crystal	space group	method	remark	energy of mixing from Y2NiSi2 and Y2NiGe2 in the C2/m structure [meV/atom]
Y4Ni2SiGe3	Cm	hybrid DFT (HSE06)	doubtful: it includes the strain energy of another functional's geometry	5.928